When SrNb6O16 [Amm2] is calculated with r²SCAN, the formation energy is -2.97 eV/atom.
When GeO2 [Pbcn] is calculated with r²SCAN, the formation energy is -1.79 eV/atom. When GeO2 (phase not stated) is measured, the formation enthalpy is -580 kJ/mol (298 K).
We ran r2SCAN+U on RbFeO3 [Pnma, #62] and found that its formation energy is -1.22 eV/atom.
When Rb2CuFeF6 [Fm-3m, #225] is calculated with r2SCAN+U, the formation energy is -2.56 eV/atom.
We ran r²SCAN on InHf4N3 [P6_3/mmc, #194] and found that its formation energy is -1.52 eV/atom.
When Zr24IrO47 [P1, #1] is calculated with r²SCAN, the formation energy is -3.61 eV/atom.
We ran r²SCAN on Dy10TiSi9O34 [Cm, #8] and found that its formation energy is -3.48 eV/atom.
We ran r²SCAN on Ni4Zn3Te [P4/nmm, #129] and found that its formation energy is -0.22 eV/atom.
When ordered Cs0.875Li0.125Ge [Pa-3, #205] is calculated with r²SCAN, the formation energy is -0.34 eV/atom.
We ran r²SCAN on BaB5C2N2H3 [Cm, #8] and found that its formation energy is -0.66 eV/atom.
When Ba2CdTeO6 [Fm-3m, #225] is calculated with r²SCAN, the formation energy is -2.17 eV/atom.
We ran HSE06 on SrBe(PO4)(OH) [P21/c] and found that its formation energy is -2.54 eV/atom.
We ran r²SCAN on ScTaC [R-3m, #166] and found that its formation energy is -0.53 eV/atom.
We ran r2SCAN+rVV10 on CsSc12In11Ta4Se36 [P-1, #2] and found that its formation energy is -1.23 eV/atom.
We ran HSE06 on Cs4GeO4 [C2/c] and found that its formation energy is -1.58 eV/atom.
When La4NiCd [F-43m, #216] is calculated with r²SCAN, the formation energy is -0.26 eV/atom.
We ran r²SCAN on ZnH(OH) [P2_13, #198] and found that its formation energy is -0.71 eV/atom.
We ran r2SCAN0 on SrPd7ClF15 [R3, #146] and found that its formation energy is -1.92 eV/atom.
When Gd2B5 [P2_1/c, #14] is calculated with r²SCAN, the formation energy is -0.62 eV/atom.
We ran r2SCAN+U on V2SiO4 [Fd-3m] and found that its formation energy is -2.61 eV/atom.
We ran HSE06 on CsTaN2 [I-42d] and found that its formation energy is -0.96 eV/atom.
We ran HSE06+D3 on InNHF [P2_1, #4] and found that its formation energy is -1.05 eV/atom.
When K4BaO(CN2)2 [C2/m, #12] is calculated with r²SCAN, the formation energy is -0.93 eV/atom.
When Ba2TiGeO6 [Fm-3m, #225] is calculated with HSE06, the formation energy is -2.70 eV/atom.